crystal, symmetry, functional, refractive index at long wavelengths, electronic permittivity, refractive index at 589 nm, birefringence at long wavelengths, birefringence at 589 nm, onset of direct absorption at 1 per μm [eV]
orthorhombic Rb5OIBr2, Immm, r²SCAN+rVV10 shifted to the HSE06 gap, 1.64, 2.69, 1.68, 0.016, 0.010, 2.89